First-principles data

## Fm-3m Au(111) on P21/c MoO2(100)
r2SCAN+rVV10 results
work of separation: 1.08 J m⁻²
shortest nearest-neighbour distance across the interface: 2.43 Å
contact potential across the interface: 1.04 eV

## NiO (100) on top of Ag3PO4 (110)
r2SCAN+rVV10 results
work of separation: 1.12 J m⁻²
shortest nearest-neighbour distance across the interface: 2.09 Å
interfacial dipole: -0.300 eV

## I4/mmm In(001) on I4/m Ti5Te4(110), fit 2
r2SCAN+rVV10 results
work of separation: 0.656 J m⁻²
shortest nearest-neighbour distance across the interface: 2.97 Å
contact potential across the interface: 0.224 eV

## OsP2 (010) on top of Ta3N5 (001), lattice match 2
r2SCAN+rVV10 results
work of separation: 1.61 J m⁻²
shortest nearest-neighbour distance across the interface: 1.70 Å
interfacial dipole: 1.72 eV